First-principles data

* AlMgSb (I4/mmm), wavelength: 400, thickness: 10: r2SCAN, from the optical spectrum plasma frequency ωp of the free electrons 5.93 eV
* ordered Na1.5Li0.5SO4 (P-3m1): r2SCAN+rVV10 volume 11.0 Å^3/atom
* TaRbB2O6 (Pmn21): r2SCAN high-frequency dielectric constant ε∞ (r2SCAN) 3.09
* TiH4As2O9 (Iba2): r2SCAN ΔHf -1.55 eV atom⁻¹